Computed values

According to DFT (r2SCAN), monazite-type yttrium phosphate has a formation energy of -3.27 eV/atom. At the DFT (r2SCAN) level, La3Pt4 in R-3 shows a formation energy of -1.24 eV/atom. According to DFT (r2SCAN), cubic ScPt2Sn in No. 225 has a formation energy of -0.93 eV/atom. According to DFT (r2SCAN), trigonal Ag2CrF6 in No. 150 has a formation energy of -2.11 eV/atom.